Computed values

Within HSE06, Ga7N3As4 in R3 is found to have a ΔE$_f$ of -0.28 eV atom⁻¹.

Within SCAN, ordered Sc$_{0.5}$Al$_{0.5}$N in #123 (under biaxial strain of -1.2% in the (001) plane) is found to have a calculated energy gap of 1.07 eV.

Within HSE06, ordered MgZn$_{0.25}$Cd$_{0.75}$Ga in #215 is found to have a volume of 21.9 Å³ per atom.

tetragonal CaAuAlSi2 in I-4m2, #119 was studied in MACE-MPA-0 (machine-learned potential) (remark: doubtful: it relaxed to a cell whose proportions differ from the given one's by over 8%), where its elastic constant C$_{11}$ equals 147.4 GPa, its elastic constant C$_{12}$ equals 40.62 GPa, its elastic constant C$_{13}$ equals 70.47 GPa, its elastic constant C$_{33}$ equals 162.5 GPa and its elastic constant C$_{44}$ equals -0.06 GPa.

PdCuSi$_2$ in #123 was studied in r2SCAN, where its c-axis resistivity–mean free path product equals 7.247 10⁻¹⁶ Ω m².

B2NP in P-4m2 (+1% uniaxial strain along [001]) was studied in r2SCAN, where its cell parameter a equals 2.896 angstrom, its lattice parameter c equals 4.177 angstrom, its calculated density equals 3.156 g/cm³, its mean distance to the closest neighbouring atom equals 1.741 angstrom, its shortest B–neighbor distance in the first coordination shell equals 1.690 angstrom and its maximum first-shell bond length around boron equals 1.892 angstrom.

Within r2SCAN, Sr$_3$PbO$_4$ in #38 is found to have a m$_e$* of 0.88 m0.

Within PET-OMAD-S (machine-learned potential), La$_2$ScSnN in #123 is found to have a volume of 23.3 Å³ per atom.

VCr3B2 in Fmm2 was studied in HSE06, where its average DOS within approximately ±0.4 eV of the Fermi level equals 0.438 states/eV per atom and its highest Γ-point phonon frequency of the simulation cell equals 709.7 cm⁻¹.

CaZrN$_2$ in #166 (under biaxial strain of +1% in the (0001) plane) was studied in HSEsol, where its calculated lowest direct band-gap energy E$_{dir}$ equals 2.091 eV.

TaNbV$_3$ in #8 (at p = 6 GPa) was studied in r2SCAN, where its maximum first-shell bond length around niobium equals 3.213 angstrom and its volume strain ε$_V$ equals -3.004 %.

CaNi$_2$Si in #194 was studied in PET-OMat-S (machine-learned potential), where its ΔE$_f$ equals -0.54 eV atom⁻¹.